Computed values

We ran r2SCAN+rVV10 on SrCd2Cl6 (strontium cadmium chloride) [#162] and found that its V/N is 27.0 A^3/atom.
We ran r2SCAN meta-GGA on Zr2RhPd intermetallic [#38] and found that its average volume of zirconium atoms by Bader partitioning is 14.2 Å^3, its average volume of rhodium atoms by Bader partitioning is 23.2 Å^3 and its average volume of palladium atoms by Bader partitioning is 22.5 Å^3.
When MnAu6Sn [P4/mmm] is calculated with r2SCAN meta-GGA, the Mn 3d partial density of states at the Fermi level per eV per Mn atom is 0.30, the Au 5d partial density of states at the Fermi level per eV per Au atom is 0.10, the Sn 5s partial density of states at the Fermi level per eV per Sn atom is 0.12 and the Sn 5p partial density of states at the Fermi level per eV per Sn atom is 0.65.
We ran r2SCAN meta-GGA on Sr2Au3Zn intermetallic [#69] and found that its average QTAIM charge of Sr is 1.44 e, its average QTAIM charge of Au is -0.97 e and its average QTAIM charge of Zn is 0.02 e.
We ran r2SCAN meta-GGA on La2IrZnIn intermetallic [#11] and found that its maximum ρλ over the transport axes is 34.8 ×10⁻¹⁶ Ω m².
We ran r2SCAN+rVV10 on K2ZrBr2Cl4 [C2/m] and found that its E_form is -2.14 eV per atom.
We ran r2SCAN meta-GGA on Ni2PtGe [P4/mmm] and found that its Im ε_inter at ħω = 0.5 eV is 21, its Im ε_inter at ħω = 0.75 eV is 24, its Im ε_inter at ħω = 1 eV is 35, its Im ε_inter at ħω = 1.25 eV is 49, its Im ε_inter at ħω = 1.5 eV is 57 and its Im ε_inter at ħω = 2 eV is 38.
We ran r2SCAN meta-GGA on Ca2Pd3GaSi4 (calcium palladium gallium silicide) [#115] and found that its unscreened Drude plasma energy is 5.15 eV, its lowest of the three principal unscreened plasma energies is 3.92 eV, its lowest-energy plasmon is 15.47 eV, its LSPR quality factor −ε′/ε″ (λ = 633 nm) is 0.53, its solar absorptivity of the opaque material is 38 % and its T_vis of a 10 nm film is 39 %.
We ran r2SCAN meta-GGA on Hf2V3Fe intermetallic [#166] and found that its dNN(V–Fe) is 2.51 Å and its dNN(Hf–V) is 2.93 Å.
When Ag5Al3 intermetallic [#2] is calculated with r2SCAN meta-GGA, the average QTAIM charge of Ag is -0.52 e and the average QTAIM charge of Al is 0.86 e.
We ran r2SCAN+rVV10 on NbOF3 [Cmcm] and found that its in-plane electron mass is 0.44 m₀, its conduction-band density-of-states effective mass is 1.8 m₀, its effective DOS Nc (T = 300 K) is 6.2e+19 cm⁻³, its splitting between the lowest and second-lowest conduction bands is 1.19 eV, its hole effective mass is 1.4 m₀ and its in-plane hole effective mass is 0.95 m₀.
When CHAgO2 [#56] is calculated with r2SCAN+rVV10, the b-axis electron effective mass is 1.3 m₀, the electron effective mass along a is 2.1 m₀ and the conduction-band effective mass along c is 3.3 m₀.
When C14H16AuS6 [P-1] is calculated with r2SCAN+rVV10, the bulk modulus B is 14 GPa.
When Mg4Rh3Pd intermetallic [#139] is calculated with r2SCAN meta-GGA, the reflectance at a wavelength of 450 nm is 53 %, the reflectance at a wavelength of 550 nm is 59 %, the reflectance at a wavelength of 633 nm is 61 % and the reflectance at a wavelength of 650 nm is 61 %.
When FePt5As (iron platinum arsenide) [#123] is calculated with r2SCAN meta-GGA, the D(EF) is 0.23 per eV per atom.
We ran r2SCAN meta-GGA on Pt9Ca3SiB2 [#164] and found that its maximum ρλ over the transport axes is 24.0 ×10⁻¹⁶ Ω m².
When Ba3Pd4Sn4 [Immm] is calculated with r2SCAN meta-GGA, the unscreened Drude plasma energy is 3.52 eV, the lowest of the three principal unscreened plasma energies is 2.53 eV, the lowest-energy plasmon is 10.70 eV, the LSPR quality factor −ε′/ε″ (λ = 633 nm) is 0.72, the solar absorptivity of the opaque material is 38 % and the T_vis of a 10 nm film is 44 %.
We ran r2SCAN meta-GGA on the 193Ir Mössbauer spectrum of Y3Mg3Ir2Ga [P-62m] and found that its Ir isomer shift δ (vs. Ir metal) is 1.92 mm/s.
We ran r2SCAN meta-GGA on Ca3LaZn4 intermetallic [#123] and found that its dNN(Ca–Zn) is 3.18 Å and its dNN(La–Zn) is 3.18 Å.
We ran r2SCAN meta-GGA on MgIn12Sn3 [P4/mmm] and found that its nearest-neighbour spacing d(In–In) is 3.21 Å, its dNN(In–Sn) is 3.21 Å and its dNN(Mg–In) is 3.21 Å.
When C5H4Cl2Cu3N3 [P21/m] is calculated with r2SCAN+rVV10 shifted to the HSE06 gap, the calculated absorption onset relative to the band gap is 0.09 eV, the energy at which direct absorption first reaches 10 per micrometre is 3.48 eV, the direct-transition absorption coefficient α(589 nm) is 0.00 per μm and the theoretical maximum power conversion efficiency of a 0.5 μm thick solar cell from direct absorption is 15.9 %.
We ran r2SCAN meta-GGA on Cu6ZnGa intermetallic [#187] and found that its shear modulus of elasticity is 51.0 GPa, its Young's modulus E is 137 GPa, its Poisson's ratio is 0.35, its mass per unit volume is 8.93 g/cm³, its B is 150 GPa and its elastic anisotropy (universal index) is 0.39.
When MgI2·2H2O [#12] is calculated with r2SCAN with spin–orbit coupling, the r2SCAN band gap with spin-orbit coupling is 4.33 eV.
We ran r2SCAN meta-GGA on RhIr2Ga6 intermetallic [#164] and found that its density of states at the Fermi level with spin-orbit coupling is 0.44 per eV per atom.